Compound & Symmetry & System & Functional & Remark & Result \\
\hline
a stack of amorphous SiO2 between W(110) electrodes with 1.8 more O per nm² & - & interface 1 & DFT-PBEsol & one small model of the interface; the same calculation in HSE06 failed its lab check & oxide conduction band minimum relative to the Fermi level 2.14 eV \\
HfO2:Te (3.12 cat%) in the monoclinic P21/c phase & - & cell and ions relaxed to zero stress, single Hf31TeO64 SQS cell & r²SCAN+rVV10 & not checked against measurements & smallest of the three pseudocubic lattice parameters 5.103 Å; intermediate axis length of the pseudocubic unit cell 5.185 Å; length of the longest pseudocubic cell edge 5.281 Å \\
AlHCl2* → AlCl2* + H* on Al/Ni-terminated NiAl(110) & - & - & rev-vdW-DF2 & this method puts whole depositions too far uphill & ΔE of reaction with adsorbates at infinite separation -0.12 eV \\
monoclinic HZO & Pc & Al–vacancy complex (Al_Zr–Vac_O), polar orthorhombic phase, Hf and Zr in alternate (001) planes, charge +2, spin 1/2, on the O site with 2 Hf and 2 Zr at a mean 2.19 Å, about C1 symmetry, nucleus: Zr with 7 O at 2.04 to 2.29 Å, 3.69 Å from the atom with the most spin & DFT-HSE06 & the isotropic part is numerically unsure by about 3 MHz; the isotropic part lacks core polarization & isotropic component of the ⁹¹Zr hyperfine tensor 3.12 MHz \\
the gas-phase reaction WCl2(NMe2)4 → WCl2(NMe2)3 + NMe2 & - & - & r²SCAN-D4//PBE0-D3(BJ) & not checked against measurements & reaction enthalpy for bond cleavage at 298 K 192.8 kJ mol⁻¹ \\
Mo((CH3)3CN)2(CH3NCH2)(N(CH3)2) adsorbed on Si-terminated hexagonal MoSi2(10-11) & - & - & rev-vdW-DF2 & this method missed its lab check & E_form using solid Mo and CH4, NH3 and H2 gases as references 8.02 eV \\
reaction Al(CH3CH(CH2)CH3)2* → Al(CH3CH(CH2)CH3)* + CH3CH(CH2)CH3* on Al-terminated θ-CuAl2(001) & - & - & rev-vdW-DF2 & this method puts whole depositions too far uphill & ΔE of reaction with adsorbates at infinite separation -0.12 eV \\
polar orthorhombic (Pca21) HfO2 with Ti on 6.25% of the cation sites & - & clamped to the polar phase's (111) plane at -1% biaxial strain, in its own lowest orientation, one quasi-random Hf30Ti2O64 cell & DFT-r2SCAN & not checked against measurements & smallest of the three pseudocubic lattice parameters 4.991 Å; intermediate axis length of the pseudocubic unit cell 5.027 Å; length of the longest pseudocubic cell edge 5.216 Å \\
the aqueous cleavage of the Si-N bond of SiF3-NH2 (a cluster model of silicon nitride) by OH⁻ & - & 3 further explicit waters, etchant at 1 mol/L, associative path & LC-ωPBE-D3(BJ)/SMD//B3LYP-D4 & this method missed its lab check; ωB97M-V's Si-N barriers are far below those from measured etch rates & Gibbs free energy of activation ΔG‡ at 25 °C for the greatest climb from the reactants or any previously reached minimum 45.9 kJ mol⁻¹; log10(k_Eyring/s⁻¹) per bond at 25 °C with 1 mol/L etchant 4.8 \\
vapor-phase conversion of Si(CH3)4 and AlCl3 into SiCl(CH3)3 and Al(CH3)Cl2 by exchange of ligands & - & - & transition-state theory with Eckart tunneling on PBE0-D3(BJ)//ωB97X-D3(BJ) & not checked against measurements & log10 k at 100 °C (high-pressure limit, k in cm³ molecule⁻¹ s⁻¹) -28.3; log10 k at 200 °C (high-pressure limit, k in cm³ molecule⁻¹ s⁻¹) -25.4; log10 k at 300 °C (high-pressure limit, k in cm³ molecule⁻¹ s⁻¹) -23.5; log10 k at 400 °C (high-pressure limit, k in cm³ molecule⁻¹ s⁻¹) -22.1 \\
a-Ta2O5 & - & reaction Ta-O + H2O → Ta-OH + H-O of one molecule with one Ta-O bond, average of 3 typical bonds & r²SCAN on r²SCAN+rVV10 geometries & barely checked against measurements; a learned potential made the glass; probably about 0.2 eV too low, to judge by coupled cluster on molecules; the search is unsure in glasses with a metal; at some sites the attacked bond doesn't fully break; at some sites a higher saddle may lie on the way & ΔE‡ (relative to the separated gas molecule and glass) 1.28 eV \\
NiI* dissociation to Ni* and I* on the Ni(111) surface & - & - & rev-vdW-DF2 & this method missed its lab check & forward activation barrier from the adsorbed reactant 0.14 eV \\
orthorhombic Zn3Lu & Pnma & crystal structure from r2SCAN, cell edges b, a, c in order of increasing length & HSE06 + Boltzmann transport with a constant mean free path & not checked against measurements & orbital magnetoresistance with the field perpendicular to the current (three-axis average, field × mean free path = 100 T nm) 2.7 %; orbital magnetoresistance with the field perpendicular to the current (three-axis average, field × mean free path = 1000 T nm) 53 %; longitudinal orbital magnetoresistance Δρ/ρ at Bℓ = 100 T nm, averaged over three axes 0.82 %; longitudinal orbital magnetoresistance Δρ/ρ at Bℓ = 1000 T nm, averaged over three axes 15 % \\
gaseous SnCl2(SMe2) & - & name: dichloro(dimethyl sulfide)tin & ωB97X-D3(BJ) & - & Sn Hirshfeld charge 0.31 e; Hirshfeld charge q(Cl) per atom -0.28 e; Hirshfeld charge on the dimethyl sulfide ligand 0.24 e \\
clean Cu(111) surface & - & 1,3-dimethylimidazol-2-ylidene adsorbed, A = 0.88 nm² per cell & r²SCAN+rVV10 & - & μ_cell(after adsorption) − μ_cell(before adsorption), positive for the positive end outward 1.00 e Å; work function change upon adsorption -2.05 eV; vibrational zero-point term in the adsorption energy 0.02 eV; ΔS_ads (harmonic, 250 °C, 1 bar) -174 J/(mol K) \\
Co native oxide surface model: wurtzite CoO(0001), 5.7 OH/nm², all bridging & - & reaction Ru(tmm)(CO)3 → C7H5O3Ru* + H* (by C-H scission, and then H2O leaves to the gas; Ru(tmm)(CO)3 = tricarbonyl(trimethylenemethane)ruthenium) at a full inhibitor layer of acetylacetone (enol) (bound by Hacac + OH* → C5H7O2* + H2O; 2.8 per nm²), less one molecule per cell,, A = 1.40 nm² per cell & optB88-vdW//r²SCAN+rVV10 & not checked against measurements; an unconfirmed saddle; other bonds change too; this method nearly closes the oxide's gap & transition-state level, with the zero of energy at the separated reactants -0.05 eV; activation barrier relative to the adsorbed state 0.74 eV; transition-state destabilization by the inhibitor (positive if raised), inhibited minus uninhibited surface at their respective best sites -0.25 eV \\
c-silicon & - & interstitial Fe atom (Fe_i), charge +1, spin 3/2, about C3v symmetry, nucleus: Si with 4 Si at 2.35 to 2.36 Å, 4.56 Å from the atom with the most spin, mean of 3 alike & PBEsol on HSE06 geometries & the isotropic part lacks core polarization & Fermi-contact hyperfine coupling a for silicon-29 -2.85 MHz; anisotropic part b of the silicon-29 hyperfine interaction (where A∥ = a + 2b) -0.61 MHz \\
amorphous indium gallium zinc oxide with an atomic ratio of In:Ga:Zn = 5:1:6 & - & Zn atom (bonded to 4 O at 1.96 to 2.06 Å), melt-quench model no. 3, without defects & LAK on r²SCAN geometries & such values missed their lab check; a learned potential made the glass & ⁶⁷Zn quadrupole coupling C_Q (eQV_zz/h) 13.9 MHz \\
monoclinic hafnium oxide & P21/c & O self-interstitial (O_i), spin-polarized, total moment 1 μB at charge state +1 and 0 μB at charge state 0 & HSE06 + one-dimensional multiphonon theory & one vibration describes it poorly; the host also self-traps holes; from an extrapolated curve; near or past the s-wave limit, so it only shows fast capture; such values missed their lab check badly, and real capture can be far faster & hole-capture cross section of the 0 charge state at 300 K, direct multiphonon process 4.7e-15 cm²; hole-capture cross section of the 0 charge state at 150 K, direct multiphonon process 4.7e-15 cm²; hole-capture cross section of the 0 charge state at 450 K, direct multiphonon process 4.8e-15 cm²; hole capture coefficient Cp at 300 K by direct multiphonon capture, initial charge state 0 3.1e-08 cm³/s; apparent activation energy Eσ for hole capture at charge 0, from the cross-section near 300 K 0.00 eV \\
amorphous InGaZnO4 of low density (5.53 g/cm³) & - & In atom (bonded to 6 O; 2.64 Å from the defect) at interstitial H (charge +1; as a hydroxyl; nearest metals Zn at 2.4 Å, In at 2.6 Å, In at 2.7 Å, Ga at 2.9 Å and In at 3.4 Å) & DFT-r2SCAN & such values missed their lab check, which had only other elements; a learned potential made the glass; includes a lasting rearrangement of the glass & C_Q(¹¹⁵In) 208 MHz; asymmetry parameter of the nuclear quadrupole interaction 0.37 \\
Ag & Fm-3m & free-standing 0.71 nm thick (111) film, 3 atomic layers, 300 K, current along [10-1], by projection on atomic spheres & DFT-r2SCAN & - & layer-resolved ballistic conductance fraction (layer 1 from the top) 33.8 %; layer-resolved ballistic conductance fraction (layer 2 from the top) 32.3 % \\
OH-terminated α-Al2O3(0001) with 15.3 bridging OH nm⁻² & - & band of the O-H stretch of hydrogen-bonded OH bonded to two Al (one mode per cell) at the reacting site before the step O-H* + Hf(OMe)4 → O-Hf(OMe)3* + MeOH, in-plane cell area of 1.4 nm² & rev-vdW-DF2 & such values missed their lab check in r2SCAN+rVV10 & harmonic normal-mode frequency 3428 cm^-1 \\
*Al(C2H5)F → *Al(C2H5) + *F on Al3Ta(110) (Al-terminated) & - & - & harmonic transition-state theory on RPBE//rev-vdW-DF2 & - & base-10 logarithm of the forward reaction rate constant in s⁻¹ at 200 °C 7.2; base-10 logarithm of the forward reaction rate constant in s⁻¹ at 300 °C 8.4; base-10 logarithm of the forward reaction rate constant in s⁻¹ at 400 °C 9.2 \\
amorphous In-Ga-Zn oxide (In:Ga:Zn = 4:2:3) & - & O atom (bonded to 3 In and 1 Zn; 2.84 Å from the defect) at an O vacancy (charge +2; the missing O was bonded to 2 In and 1 Zn; nearest metals Zn at 2.0 Å, In at 2.4 Å, In at 2.6 Å, In at 3.1 Å and Zn at 3.1 Å) & DFT-r2SCAN & not checked against measurements; a learned potential made the glass; without the cell's charged background, about 0.2 eV higher per unit of positive charge; with the core hole its sign may differ & initial-state oxygen 1s core-electron binding energy minus its mean value in the film without defects 0.97 eV; initial-state ΔBE(O 1s) vs. the same atom without the defect 0.45 eV \\